Simulation summary

compound, case, theory, closest C(ads)–Mo(surf) contact [Å], closest H(ads)–Mo(surf) contact [Å], max. C-H bond length (adsorbate) [Å]
CH2 adsorbed on the Mo(110) surface precovered with 6.2 × 10^14 Br atoms/cm², surface cell area 1.12 nm², rev-vdW-DF2, 2.20, 1.98, 1.17